Computed values

Within transition-state theory on r2SCAN+rVV10, a single W adatom on the W_0.75Ta_0.25 surface alloy on W(110) (alloyed in the top layer only) (remark: not checked against measurements; the added element's arrangement is assumed) is found to have a surface-diffusion hop rate per path, lowest-barrier direction, 25 °C of 1.3e-15 s⁻¹, a surface-diffusion hop rate per path, lowest-barrier direction, 100 °C of 3.9e-10 s⁻¹, a surface-diffusion hop rate per path, lowest-barrier direction, 250 °C of 0.00067 s⁻¹ and a surface-diffusion hop rate per path, lowest-barrier direction, 400 °C of 1.9 s⁻¹.